First-principles data

Co2MoTi3 (P4/mmm, #123)
functional: r2SCAN
formation energy: -0.27 eV per atom

ZnRhNiSc (F-43m, #216)
functional: r2SCAN
formation energy: -0.61 eV per atom

Bi2Ba2Si4O13 (C2/c, #15)
functional: r2SCAN
formation energy: -2.75 eV per atom

Ga4IrSr (Pmma, #51)
functional: r2SCAN
formation energy: -0.53 eV per atom

K3SiH7 (C2/m)
functional: r2SCAN
formation energy: -0.20 eV per atom

Ba2NiO6H6 (P21/c, #14)
functional: r2SCAN+U
formation energy: -1.74 eV per atom

HfNa2KCl8 (P2/m, #10)
functional: r2SCAN+rVV10
formation energy: -1.99 eV per atom

Cu3Te2Se (Imm2, #44)
functional: r2SCAN
formation energy: -0.10 eV per atom

RbNaCeCl6 (P-31c)
functional: r2SCAN+rVV10
formation energy: -2.28 eV per atom

V3Ta4 (P6/mmm, #191)
functional: r2SCAN
formation energy: -0.04 eV per atom

Ir2NiMo (Pmmn, #59)
functional: r2SCAN
formation energy: -0.28 eV per atom

Tl3IBrF (P21/m, #11)
functional: r2SCAN+rVV10
formation energy: -1.18 eV per atom

YPd3Ag2 (Cmmm)
functional: r2SCAN
formation energy: -0.52 eV per atom

MgTl6Cl8 (Fm-3m, #225)
functional: r2SCAN+rVV10
formation energy: -1.37 eV per atom

InAgGeSe4 (I-4, #82)
functional: r2SCAN+rVV10
formation energy: -0.42 eV per atom

Y6SbTe2Se3 (C2/m, #12)
functional: r2SCAN+rVV10
formation energy: -1.78 eV per atom

Ir6MnW5 (Immm, #71)
functional: r2SCAN
formation energy: -0.28 eV per atom

C4H12Br4PtS2 (P21/c, #14)
functional: r2SCAN+rVV10
formation energy: -0.27 eV per atom

RbCuBr6 (P-1)
functional: r2SCAN+rVV10
formation energy: -0.64 eV per atom

La2WO6 (Pbca)
functional: r2SCAN
formation energy: -3.26 eV per atom
experiment: La2WO6 (phase not stated): formation enthalpy = -2807 kJ/mol

Cr2Mn2Li3O8 (P-1, #2)
functional: r2SCAN+U
formation energy: -2.23 eV per atom

Ca3Sr6Ba2 (Immm, #71)
functional: r2SCAN
formation energy: 0.07 eV per atom

Rh13Cr3 (Amm2, #38)
functional: r2SCAN
formation energy: -0.09 eV per atom

TiIrPtAl (I-4m2)
functional: r2SCAN
formation energy: -1.06 eV per atom